DFT results

The (100) surface plane of BaIr₂As₂ (space group I4/mmm) (thickness t = 4.0 Å) was studied in MACE-MPA-0 (machine-learned potential), where its surface energy equals 0.70 J/m2.
The (001) surface of Pt2Pd5 (space group C2/m) (12.2 Å film) was studied in r2SCAN, where its surface energy equals 1.84 J/m2.